Crystal & Space group & System & Method & DOS within ~0.2 eV of EF [states/eV per atom] \\
\hline
LaBiTi₂O₆ & #155 & under 7.5 GPa pressure & DFT (PBEsol) & 0.369 \\